Calculated properties

1. amorphous HfO$_{2}$ with 6.7 OH/nm², reaction O-H* + HfCl4 → O-HfCl3* + HCl at a full inhibitor layer of acetylacetone (enol) (bound by Hacac + OH* → C5H7O2* + H2O; 3.3 per nm²), surface cell area 1.19 nm², p = 10 Pa: transition-state theory on rev-vdW-DF2//r2SCAN+rVV10 (remark: not checked against measurements; from a constrained structure, not a true saddle; one patch of a glass that a learned potential made; the top may be a constrained point on the way into the layer; with estimated vibrations) base-10 logarithm of the per-site net rate in s⁻¹ at 150 °C, assuming no competing reactions -8.7, base-10 logarithm of the per-site net rate in s⁻¹ at 250 °C, assuming no competing reactions -7.4, base-10 logarithm of the per-site net rate in s⁻¹ at 350 °C, assuming no competing reactions -6.4
2. methylated amorphous SiO2 (a model of SiOCH), with 2.8 Si-CH3 and 1.4 OH per nm², carrying the product of O-H* + Ru(PhEt)(Et-chd) → O-Ru(PhEt)(Et-chd·H)*, reaction Ru(PhEt)(Et-chd·H)* + H2 → Ru(Et-chd·H)(H2)* + PhEt (with further changes of bonds), surface cell area 1.45 nm², p = 10 Pa: transition-state theory on HSE06-D3(BJ)//r2SCAN+rVV10 (remark: not checked against measurements; a lower path may exist; a structure isn't fully relaxed; an unconfirmed saddle; one patch of a glass that a learned potential made; other bonds change too; the saddle may be that of another motion; the slab may have a lower form; with estimated vibrations) base-10 logarithm of the per-site net rate in s⁻¹ at 150 °C, assuming no competing reactions -9.6, base-10 logarithm of the per-site net rate in s⁻¹ at 250 °C, assuming no competing reactions -7.2, base-10 logarithm of the per-site net rate in s⁻¹ at 350 °C, assuming no competing reactions -5.6, base-10 logarithm of the per-site net rate in s⁻¹ at 450 °C, assuming no competing reactions -4.4
3. clean TiN (100) facet, reaction Ru(EtCp)2 → C14H17Ru* + H* (by C-H scission, on the surface's metal atoms; Ru(EtCp)2 = bis(ethylcyclopentadienyl)ruthenium) at a full inhibitor layer of methanethiol (bound by MeSH → CH3S* + ½ H2; 6.2 per nm²), less one molecule per cell,, surface cell area 1.78 nm², p = 10 Pa: transition-state theory on rev-vdW-DF2//r2SCAN+rVV10 (remark: not checked against measurements; a higher saddle may lie on the way; assumes that the H is carried off; with estimated vibrations) base-10 logarithm of the per-site net rate in s⁻¹ at 150 °C, assuming no competing reactions -25.0, base-10 logarithm of the per-site net rate in s⁻¹ at 250 °C, assuming no competing reactions -20.4, base-10 logarithm of the per-site net rate in s⁻¹ at 350 °C, assuming no competing reactions -17.3
4. pristine Mo(110), reaction C3H10NSi* + H2 → C3H11NSi + H* at a full inhibitor layer of hexamethyldisilazane (bound by SiMe3(NHSiMe3) → SiC3H10N* + SiC3H9*; 1.3 per nm²), surface cell area 1.54 nm², p = 10 Pa: transition-state theory on optB88-vdW//r2SCAN+rVV10 (remark: r2SCAN+rVV10 missed its lab check on layers' densities and losses; a barrierless path may exist; a higher saddle may lie on the way) base-10 logarithm of the per-site net rate in s⁻¹ at 150 °C, assuming no competing reactions -11.3, base-10 logarithm of the per-site net rate in s⁻¹ at 250 °C, assuming no competing reactions -5.6, base-10 logarithm of the per-site net rate in s⁻¹ at 350 °C, assuming no competing reactions -2.0, base-10 logarithm of the per-site net rate in s⁻¹ at 450 °C, assuming no competing reactions -0.3
5. amorphous Al$_{2}$O$_{3}$ with 7.2 OH/nm², reaction [C11H19O2]* + Mo(CO)6 → [C11H19O2]Mo(CO)5* + CO at a full inhibitor layer of 2,2,6,6-tetramethyl-3,5-heptanedione (enol) (bound by Hthd + OH* → C11H19O2* + H2O; 1.8 per nm²), surface cell area 1.11 nm², p = 10 Pa: transition-state theory on optB88-vdW//r2SCAN+rVV10 (remark: not checked against measurements; one patch of a glass that a learned potential made; the slab has a lower form; with estimated vibrations) base-10 logarithm of the per-site net rate in s⁻¹ at 150 °C, assuming no competing reactions -17.7, base-10 logarithm of the per-site net rate in s⁻¹ at 250 °C, assuming no competing reactions -14.4, base-10 logarithm of the per-site net rate in s⁻¹ at 350 °C, assuming no competing reactions -12.1
6. bare W(110), reaction MoCl5 → MoCl4* + Cl* at a full inhibitor layer of trimethoxy(phenyl)silane (bound by SiPh(OMe)3 → SiC9H13O3* + ½ H2; 1.3 per nm²), less one molecule per cell,, 1.48 nm² cell, gas at 10 Pa: transition-state theory on r2SCAN+rVV10 (remark: not checked against measurements; an unconfirmed saddle; other bonds change too; the product can fall back, so it assumes a further step that takes 1 s; with estimated vibrations) base-10 logarithm of the per-site net rate in s⁻¹ at 250 °C, assuming no competing reactions 0.2, base-10 logarithm of the per-site net rate in s⁻¹ at 400 °C, assuming no competing reactions 0.4, base-10 logarithm of the per-site net rate in s⁻¹ at 550 °C, assuming no competing reactions 0.5
7. hydroxylated m-ZrO$_{2}$($\bar{1}$11) with 4.5 bridging OH/nm², reaction O-H* + Zr(NMe2)4 → O-Zr(NMe2)3* + HNMe2 (Zr(NMe2)4 = tetrakis(dimethylamido)zirconium) at a full inhibitor layer of (dimethylamino)trimethylsilane (bound by SiMe3(NMe2) + H* → SiC3H9* + C2H7N; 3.0 per nm²), surface cell area 1.33 nm², p = 10 Pa: transition-state theory on HSE06-D3(BJ)//r2SCAN+rVV10 (remark: not checked against measurements; a higher saddle may lie on the way; no saddle was found; the products lie above the transition state; with estimated vibrations) base-10 logarithm of the per-site net rate in s⁻¹ at 150 °C, assuming no competing reactions -42.4, base-10 logarithm of the per-site net rate in s⁻¹ at 250 °C, assuming no competing reactions -35.7, base-10 logarithm of the per-site net rate in s⁻¹ at 350 °C, assuming no competing reactions -31.1
8. (0001) surface of β-Si$_{3}$N$_{4}$ with 6.0 OH and 6.0 NH groups per square nanometre, reaction N-H* + Ru(EtCp)(NC4H4) → N-Ru(EtCp)* + pyrrole (Ru(EtCp)(NC4H4) = (ethylcyclopentadienyl)(pyrrolyl)ruthenium), surface cell area 1.50 nm², p = 10 Pa: transition-state theory on rev-vdW-DF2//r2SCAN+rVV10 (remark: this method missed its lab check on sticking probabilities; a higher saddle may lie on the way; other bonds change too; the saddle may be that of another motion; the slab has a lower form; with estimated vibrations) base-10 logarithm of the per-site net rate in s⁻¹ at 150 °C, assuming no competing reactions -9.6, base-10 logarithm of the per-site net rate in s⁻¹ at 250 °C, assuming no competing reactions -7.1, base-10 logarithm of the per-site net rate in s⁻¹ at 350 °C, assuming no competing reactions -5.6, base-10 logarithm of the per-site net rate in s⁻¹ at 450 °C, assuming no competing reactions -4.7
9. pristine Ru(0001), reaction AlMe2(OiPr) → AlMe(OiPr)* + Me* (AlMe2(OiPr) = isopropoxodimethylaluminium) at a full inhibitor layer of acetic acid (bound by AcOH → C2H3O2* + ½ H2; 7.6 per nm²), surface cell area 1.57 nm², p = 10 Pa: transition-state theory on optB88-vdW//r2SCAN+rVV10 (remark: not checked against measurements; from a constrained structure, not a true saddle; the final products' energy is unknown; with estimated vibrations) base-10 logarithm of the per-site net rate in s⁻¹ at 150 °C, assuming no competing reactions -44.5, base-10 logarithm of the per-site net rate in s⁻¹ at 250 °C, assuming no competing reactions -36.5, base-10 logarithm of the per-site net rate in s⁻¹ at 350 °C, assuming no competing reactions -31.0
10. pristine Cu(111), reaction PhCOOH → C7H5O2* + H* (by C-H scission; PhCOOH = benzoic acid), surface cell area 0.88 nm², p = 10 Pa: transition-state theory on optB88-vdW//r2SCAN+rVV10 (remark: r2SCAN+rVV10 missed its lab check on sticking probabilities; assumes that the H is carried off; with estimated vibrations) base-10 logarithm of the per-site net rate in s⁻¹ at 150 °C, assuming no competing reactions -10.3, base-10 logarithm of the per-site net rate in s⁻¹ at 250 °C, assuming no competing reactions -8.4, base-10 logarithm of the per-site net rate in s⁻¹ at 350 °C, assuming no competing reactions -7.1, base-10 logarithm of the per-site net rate in s⁻¹ at 450 °C, assuming no competing reactions -6.1